When O interstitial in the interfacial region of amorphous Al$_2$O$_3$ on the (-201) surface of β-Ga$_2$O$_3$ (4.2 Å into the β-Ga2O3 from interface 1, bonded to 2 O at charge +2, bonded to 3 Ga at charge -2) is calculated with TASK (remark: one site in one model; one charge is only metastable; its depth differs with its charge; the same calculation in HSE06 missed its lab check), the (+2/+1) charge transition level above the VBM of β-Ga$_2$O$_3$ is -0.44 eV.